DFT results

Calculations on Al4 Mn1 Ni3 in P4/mmm, #123 with DFT-PBEsol yield a near-Fermi-level density of states (DOS, window half-width ≈ 0.4 eV) of 0.472 states/eV per atom, a spin polarisation in the vicinity of the Fermi level of -13.93 % and a maximum spin magnetic moment on a single atom of 2.035 Bohr magnetons.
Calculations on Co1 Cu2 Sn1 in Cmcm, #63 with DFT-r2SCAN yield a near-Fermi-level density of states (DOS, window half-width ≈ 0.4 eV) of 0.496 states/eV per atom and a spin polarisation in the vicinity of the Fermi level of -37.34 %.
With rev-vdW-DF2, we obtain for an atomically thin sheet of Bi1 Sb1 Sn1 Te4 (parallel bilayer, Te-on-Bi stacking) (remark: doubtful) an E_vac − E_VBM of 5.1 eV.
With vdW-DF-cx, we obtain for BaPbHfSnO6 in P4/mmm (2 + 2 superlattice) (remark: doubtful: it includes the strain energy of another functional's geometry) an E_form of -2.6 eV per atom.
Calculations on S4 Se3 Sn4 Te1 in P3m1, #156 with revPBE+D3(BJ) yield a theoretical E_g of 0.0 eV.
With DFT-PBE, we obtain for cubic magnesium germanide a volume per atom of 23 A^3/atom.
Calculations on an atomically thin sheet of molybdenum diselenide with HSE06@PBE yield a theoretical smallest direct gap of 2.126 eV.
Calculations on an atomically thin sheet of S1 Se1 W1 (parallel bilayer, S-on-W stacking) with DFT-PBE (remark: doubtful) yield an E_vac − E_VBM of 4.3 eV.
Calculations on La1 Nb2 O8 Sc1 in Cm, #8 with DFT-PBEsol (remark: doubtful) yield a hole effective mass (harmonic mean over directions) of 5.669 m0.
Calculations on Co1 Ge2 La1 Ni1 in P4/nmm, #129 ((1,1) superlattice) with DFT-PBE yield a theoretical E_g of 0.0 eV.
Calculations on As1 Mn2 P1 in Pmc2_1, #26 ((1,1) superlattice) with DFT-r2SCAN yield a near-Fermi-level density of states (DOS, window half-width ≈ 0.4 eV) of 0.489 states/eV per atom, a spin polarisation in the vicinity of the Fermi level of -23.94 % and a maximum spin magnetic moment on a single atom of 2.025 Bohr magnetons.
Calculations on an atomically thin sheet of Nb1 S1 Se1 (180°-twisted bilayer, Se-on-S stacking) with DFT (LDA) (remark: doubtful) yield an electron work function of 6.1 eV.